First-principles data

Q: What does r2SCAN+D3(BJ) give for Zn2SiGeSe6 in No. 146 (-0.75% [0001] uniaxial strain)?
A: The softest optical mode frequency at q = 0 (negative if unstable) is 59.98 cm^-1.

Q: What does r2SCAN+D3(BJ) give for AuBr3 in P-1?
A: The softest optical mode frequency at q = 0 (negative if unstable) is 35.38 cm^-1.

Task: estimate the rSCAN result for BaAu2AgZn2 in P-3m1.
Answer: density of states within about 0.2 eV of the Fermi energy 0.280 states/eV per atom

Q: What does mBEEF give for SrSiAs2 in No. 122?
A: The average electron effective mass is 0.41 m_e.

Task: estimate the PBEsol result for MnCo2Sn in P4/mmm.
Answer: calculated band gap 0.00 eV

Task: estimate the PET-MAD-S 1.6 (machine-learned potential) result for Al4GaN4As in No. 44.
Answer: softest optical mode frequency at q = 0 (negative if unstable) 104.3 cm^-1

Q: What does optB88-vdW give for SrCu in No. 166?
A: The V/N is 31.2 A^3/atom.

Q: What does DD-PBE0 give for Li3AgCl4 in No. 160 ((0001) biaxial strain, ε = -1%)?
A: The calculated lowest direct band-gap energy E_dir is 6.024 eV.

Q: What does PBEsol give for HfS2 in No. 60?
A: The V/N is 21.3 A^3/atom.

Task: estimate the r2SCAN result for InAl2P2N in No. 119.
Answer: V/N 17.8 A^3/atom

Q: What does HSE06 give for In2GaTe3 in No. 164 (+2% (0001) biaxial strain, out-of-plane dimension fixed)?
A: The density of states within about 0.2 eV of the Fermi energy is 0.400 states/eV per atom.

Task: estimate the MACE-MPA-0 (machine-learned potential) result for Pt8Cu2ZnHg in No. 139.
Answer: elastic stiffness constant C44 67.17 GPa, Hill-averaged Poisson ratio 0.361, aggregate compressional wave velocity VP 3.938 km/s, transverse acoustic velocity vT in polycrystalline form 1.837 km/s and θD from elastic constants 248.4 K

Q: What does r2SCAN give for Lu2Ni2Te in No. 187?
A: The elastic stiffness constant C33 is 132.7 GPa, the elastic stiffness constant C44 is 34.70 GPa, the Hill-averaged Poisson ratio is 0.342, the aggregate compressional wave velocity VP is 3.712 km/s, the transverse acoustic velocity vT in polycrystalline form is 1.818 km/s and the θD from elastic constants is 220.2 K.

Task: estimate the LDA result for Cd2Zn3S3Se2 in No. 44.
Answer: V/N 22.1 A^3/atom

Task: estimate the DSH result for Ga2O3 in Pbcn.
Answer: calculated lowest direct band-gap energy E_dir 5.645 eV
Experiment gives Ga2O3 (β, C2/m) a smallest direct gap of 4.9 eV (ARPES).

Task: estimate the MACE-MPA-0 (machine-learned potential) result for SrRuO3 in No. 140 (-2% [001] uniaxial strain).
Answer: elastic strain energy 1.948 meV per atom and uniaxial stress (tension positive) -2.558 GPa

Task: estimate the PBEsol result for Pd2CuSn in I4/mmm (-4.5% biaxial strain in the (010) plane).
Answer: V/N 14.8 A^3/atom

Task: estimate the PBEsol result for CSi2Ge3 in No. 44.
Answer: B0 100 GPa

Q: What does r2SCAN give for ZrTiPd in No. 129 ((001) biaxial strain, ε = +0.8%)?
A: The unit-cell edge length a is 3.220 angstrom, the unit cell dimension c is 10.44 angstrom, the volumetric mass density is 7.528 g/cc, the nearest-neighbor distance averaged over all atoms is 2.791 angstrom, the minimum distance from Zr to its nearest neighbors is 2.916 angstrom and the distance from zirconium to the furthest atom in its first coordination sphere is 3.325 angstrom.

Task: estimate the SCAN result for Al3NAs2 in P3m1.
Answer: calculated band gap 0.00 eV

Q: What does PBEsol give for cristobalite-type GeO2 in No. 92?
A: The calculated lowest direct band-gap energy E_dir is 3.375 eV.
Experimentally, GeO2 (rutile, P42/mnm) has a band gap of 4.68 eV.

Task: estimate the PBEsol result for Ir2CrGaO8 in No. 71.
Answer: V/N 10.1 A^3/atom

Task: estimate the HSE06 result for Mg2Cd2STe3 in No. 8.
Answer: calculated band gap 2.05 eV

Q: What does r2SCAN+rVV10 give for HfZrS2Se2 in No. 12 (constrained to the HfVS2Se2 lattice) (remark: without LO-TO splitting)?
A: The highest-frequency Γ mode without LO–TO splitting is 335 cm^-1.